Computed values

## BN, N knock-on, hexagonal BN structure, bonded to 3 B, 192-atom cell at 0 K, at r2SCAN+rVV10's lattice, kicked along [0.76 -1 0.24 -0.22], 24° from pointing at a bonded neighbour, on a line that passes 0.6 Å from the B atom 1.3 Å ahead, one trajectory after a recoil of 32.6 eV
r2SCAN meta-GGA results
remark: not checked against measurements
max. PE over trajectory frames (perfect lattice taken as zero): 22.77 eV

## SiO2, Si knock-on, α-quartz structure, bonded to 4 O, 180-atom cell at 0 K, kicked along [-0.06 -0.94 1 0.29], 48° from pointing at a bonded neighbour, on a line that passes 1.2 Å from the O atom 1.1 Å ahead, one trajectory after a recoil of 35.7 eV
r2SCAN meta-GGA results
remark: not checked against measurements
max. PE over trajectory frames (perfect lattice taken as zero): 29.33 eV

## AlSb in F-43m, #216, Sb knock-on, bonded to 4 Al, 144-atom cell at 0 K, kicked along [1 0.08 0.09], 55° from pointing at a bonded neighbour, on a line that passes 1.6 Å from the Al atom 4.9 Å ahead, one trajectory after a recoil of 14.3 eV
r2SCAN molecular dynamics results
PE at 79.24 fs, referenced to the perfect lattice: 8.39 eV
PE at 116.91 fs, referenced to the perfect lattice: 10.54 eV
PE at 170.47 fs, referenced to the perfect lattice: 11.01 eV
PE at 258.13 fs, referenced to the perfect lattice: 11.07 eV
PE at 384.74 fs, referenced to the perfect lattice: 10.56 eV
PE at 574.66 fs, referenced to the perfect lattice: 10.16 eV

## InGaAs2, recoiling As atom, CuAu-ordered zinc blende structure, bonded to 2 Ga and 2 In, 144-atom cell at 0 K, kicked along [0.53 -1 -0.79], 57° from pointing at a bonded neighbour, on a line that passes 1.5 Å from the In atom 4.7 Å ahead, one trajectory after a recoil of 11.9 eV
r2SCAN meta-GGA results
remark: not checked against measurements
max. PE over trajectory frames (perfect lattice taken as zero): 9.60 eV

## WS2, recoiling W atom, 2H polytype, bonded to 6 S, 150-atom cell at 0 K, at r2SCAN+rVV10's lattice, kicked about 3° off [10-10], 65° from pointing at a bonded neighbour, on a line that passes 1.4 Å from the W atom 2.8 Å ahead, one trajectory after a recoil of 35.7 eV
r2SCAN molecular dynamics results
PE at 8.59 fs, referenced to the perfect lattice: 3.01 eV
PE at 12.48 fs, referenced to the perfect lattice: 5.43 eV
PE at 18.64 fs, referenced to the perfect lattice: 8.89 eV
PE at 27.71 fs, referenced to the perfect lattice: 14.52 eV
PE at 43.44 fs, referenced to the perfect lattice: 17.39 eV
PE at 62.55 fs, referenced to the perfect lattice: 16.99 eV

## AlN in P6_3mc, #186, Al knock-on, wurtzite structure, bonded to 4 N, 192-atom cell at 0 K, kicked along [-0.52 1 -0.48 0.13], 41° from pointing at a bonded neighbour, on a line that passes 0.4 Å from the Al atom 3.1 Å ahead, one trajectory after a recoil of 61.6 eV
r2SCAN molecular dynamics results
PE at 3.22 fs, referenced to the perfect lattice: 5.00 eV
PE at 4.86 fs, referenced to the perfect lattice: 9.63 eV
PE at 7.16 fs, referenced to the perfect lattice: 13.53 eV
PE at 10.94 fs, referenced to the perfect lattice: 23.35 eV
PE at 16.42 fs, referenced to the perfect lattice: 27.19 eV
PE at 24.14 fs, referenced to the perfect lattice: 28.01 eV